DFT results

HISS run on an O vacancy near the interface of SiO2 on the polar faces of 4H-SiC, 0.7 Å into the amorphous SiO2 from interface 2, the C face, (000-1), of 4H-SiC against SiO2, at a site bonded to 1 C + 1 Si, Fermi level at the VBM of 4H-SiC, against O2 molecules (remark: one site in one model; not checked against measurements) finished: formation energy (charge +1) = 3.74 eV, formation energy (charge 0) = 3.47 eV, formation energy (charge -1) = 7.90 eV
r2SCAN+rVV10//rev-vdW-DF2 run on the reaction Al(CH3CH(CH3)O)Cl* → Al(CH3CH(CH3)O)* + Cl* on Al-terminated Al3Ti(110) (remark: the same calculation in rev-vdW-DF2 missed its lab check) finished: activation barrier from the adsorbed reactant = 1.01 eV
r2SCAN+rVV10//rev-vdW-DF2 run on reaction CH2C(CH2)NC* → CH2CCH2* + CN* on Ni-terminated δ-Ni2Si(100) (axes b < a < c) (remark: not checked against measurements) finished: reaction energy (each species adsorbed separately) = -0.02 eV
hybrid DFT (HSE06) run on H on Se's site in free-standing monolayer 1T-SnSe2 (remark: depends on the cell's size; not checked against measurements) finished: formation energy when neutral (from H2 gas and solid Se) = 1.72 eV